{"compound": "monoclinic Ba₂SrCaTe₄", "space_group": "P2/m", "method": "r²SCAN+rVV10", "Ca rms displacement from equilibrium along a, ⟨u_a²⟩^(1/2), at 298 K [angstrom]": 0.120, "b-axis RMS displacement of Ca at 298 K [angstrom]": 0.120, "root-mean-square displacement of calcium along the c axis at 298 K [angstrom]": 0.117, "Te rms displacement from equilibrium along a, ⟨u_a²⟩^(1/2), at 298 K [angstrom]": 0.109, "b-axis RMS displacement of Te at 298 K [angstrom]": 0.108, "root-mean-square displacement of tellurium along the c axis at 298 K [angstrom]": 0.109}
{"compound": "rhombohedral In₄SnSe₈", "space_group": "R3m", "method": "r²SCAN+rVV10", "root-mean-square displacement of indium along the c axis at 298 K [angstrom]": 0.137, "rms thermal displacement of In atoms normal to the c axis at 298 K [angstrom]": 0.138, "root-mean-square displacement of tin along the c axis at 298 K [angstrom]": 0.107, "rms thermal displacement of Sn atoms normal to the c axis at 298 K [angstrom]": 0.144, "root-mean-square displacement of selenium along the c axis at 298 K [angstrom]": 0.121, "rms thermal displacement of Se atoms normal to the c axis at 298 K [angstrom]": 0.128}
{"compound": "weberite-type Ag₂ZnFeF₇", "method": "r²SCAN+U", "Ag rms displacement from equilibrium along a, ⟨u_a²⟩^(1/2), at 298 K [angstrom]": 0.131, "b-axis RMS displacement of Ag at 298 K [angstrom]": 0.149, "root-mean-square displacement of silver along the c axis at 298 K [angstrom]": 0.161, "Zn rms displacement from equilibrium along a, ⟨u_a²⟩^(1/2), at 298 K [angstrom]": 0.095, "b-axis RMS displacement of Zn at 298 K [angstrom]": 0.101, "root-mean-square displacement of zinc along the c axis at 298 K [angstrom]": 0.106}
{"compound": "hexagonal Dy₆FeTe₂", "space_group": "P6̄2m", "method": "r²SCAN+rVV10", "root-mean-square displacement of dysprosium along the c axis at 298 K [angstrom]": 0.097, "rms thermal displacement of Dy atoms normal to the c axis at 298 K [angstrom]": 0.090, "root-mean-square displacement of iron along the c axis at 298 K [angstrom]": 0.083, "rms thermal displacement of Fe atoms normal to the c axis at 298 K [angstrom]": 0.127, "root-mean-square displacement of tellurium along the c axis at 298 K [angstrom]": 0.087, "rms thermal displacement of Te atoms normal to the c axis at 298 K [angstrom]": 0.087}
{"compound": "BaNbO2N", "space_group": "P4mm", "method": "r²SCAN", "root-mean-square displacement of barium along the c axis at 298 K [angstrom]": 0.087, "rms thermal displacement of Ba atoms normal to the c axis at 298 K [angstrom]": 0.074, "root-mean-square displacement of niobium along the c axis at 298 K [angstrom]": 0.066, "rms thermal displacement of Nb atoms normal to the c axis at 298 K [angstrom]": 0.056, "root-mean-square displacement of oxygen along the c axis at 298 K [angstrom]": 0.099, "rms thermal displacement of O atoms normal to the c axis at 298 K [angstrom]": 0.081}
{"compound": "K7Fe5S10", "space_group": "C2/c", "method": "r²SCAN+rVV10", "S rms displacement from equilibrium along a, ⟨u_a²⟩^(1/2), at 298 K [angstrom]": 0.121, "b-axis RMS displacement of S at 298 K [angstrom]": 0.137, "root-mean-square displacement of sulfur along the c axis at 298 K [angstrom]": 0.131}
{"compound": "monoclinic Bi₂NiZrO₆", "space_group": "P2₁/c", "method": "r²SCAN+U", "Zr rms displacement from equilibrium along a, ⟨u_a²⟩^(1/2), at 298 K [angstrom]": 0.076, "b-axis RMS displacement of Zr at 298 K [angstrom]": 0.076, "root-mean-square displacement of zirconium along the c axis at 298 K [angstrom]": 0.069, "O rms displacement from equilibrium along a, ⟨u_a²⟩^(1/2), at 298 K [angstrom]": 0.090, "b-axis RMS displacement of O at 298 K [angstrom]": 0.094, "root-mean-square displacement of oxygen along the c axis at 298 K [angstrom]": 0.095}
{"compound": "Y2GeO5", "space_group": "Pnma", "method": "r²SCAN", "O rms displacement from equilibrium along a, ⟨u_a²⟩^(1/2), at 298 K [angstrom]": 0.078, "b-axis RMS displacement of O at 298 K [angstrom]": 0.071, "root-mean-square displacement of oxygen along the c axis at 298 K [angstrom]": 0.080}
{"compound": "monoclinic CaAg₂MgF₆", "space_group": "P2₁/c", "method": "r²SCAN", "Mg rms displacement from equilibrium along a, ⟨u_a²⟩^(1/2), at 298 K [angstrom]": 0.090, "b-axis RMS displacement of Mg at 298 K [angstrom]": 0.089, "root-mean-square displacement of magnesium along the c axis at 298 K [angstrom]": 0.090, "F rms displacement from equilibrium along a, ⟨u_a²⟩^(1/2), at 298 K [angstrom]": 0.133, "b-axis RMS displacement of F at 298 K [angstrom]": 0.141, "root-mean-square displacement of fluorine along the c axis at 298 K [angstrom]": 0.137}
{"compound": "orthorhombic Sr₂ZnS₃", "space_group": "Pnma", "method": "r²SCAN", "S rms displacement from equilibrium along a, ⟨u_a²⟩^(1/2), at 298 K [angstrom]": 0.095, "b-axis RMS displacement of S at 298 K [angstrom]": 0.094, "root-mean-square displacement of sulfur along the c axis at 298 K [angstrom]": 0.096}
{"compound": "orthorhombic Tm(SeO₃)Cl", "space_group": "Pnma", "method": "r²SCAN", "Cl rms displacement from equilibrium along a, ⟨u_a²⟩^(1/2), at 298 K [angstrom]": 0.124, "b-axis RMS displacement of Cl at 298 K [angstrom]": 0.173, "root-mean-square displacement of chlorine along the c axis at 298 K [angstrom]": 0.115, "O rms displacement from equilibrium along a, ⟨u_a²⟩^(1/2), at 298 K [angstrom]": 0.131, "b-axis RMS displacement of O at 298 K [angstrom]": 0.107, "root-mean-square displacement of oxygen along the c axis at 298 K [angstrom]": 0.120}
{"compound": "orthorhombic RbFe₂S₃", "space_group": "Cmcm", "method": "r²SCAN", "S rms displacement from equilibrium along a, ⟨u_a²⟩^(1/2), at 298 K [angstrom]": 0.138, "b-axis RMS displacement of S at 298 K [angstrom]": 0.163, "root-mean-square displacement of sulfur along the c axis at 298 K [angstrom]": 0.116}